First-principles data

monoclinic ZrO2 (P21/c), N on O's site next to Sr on Zr's site, charge +2, spin 1/2, on the O site with 3 Zr at a mean 2.09 Å, about C1 symmetry, nucleus: Zr with 7 O at 2.01 to 2.32 Å and 1 N at 2.63 Å, 2.63 Å from the atom with the most spin by PBEsol on HSE06 geometries (remark: the isotropic part is numerically unsure by about 3 MHz; the isotropic part lacks core polarization) -> ⁹¹Zr isotropic hyperfine coupling constant -13.0 MHz
HfZrO4 (Pc), C on O's site next to W on Hf's site, polar orthorhombic phase, Hf and Zr in alternate (001) planes, charge -1, spin 1/2, on the O site with 1 Hf and 2 Zr at a mean 2.11 Å, about C1 symmetry, nucleus: Zr with 6 O at 2.10 to 2.28 Å and 1 C at 2.15 Å, 3.53 Å from the atom with the most spin by DFT-HSE06 (remark: hardly checked against measurements for such a metal; the isotropic part is numerically unsure by about 3 MHz; the isotropic part lacks core polarization) -> ⁹¹Zr isotropic hyperfine coupling constant 8.14 MHz